First-principles data

When Sc₆ZnAlN₂ (Fm-3m, No. 225) is calculated with r²SCAN, the formation energy is -1.2 eV per atom.
When La₂LuCl₉ (P321, No. 150) is calculated with HSE, the formation energy is -2.5 eV per atom.
When Na₃NiSbO₅ (C2/m, No. 12) is calculated with r²SCAN, the formation energy is -1.7 eV per atom.
When VFeRu₂ (Fm-3m, No. 225) is calculated with GGA-PBE, the formation energy is -0.1 eV per atom.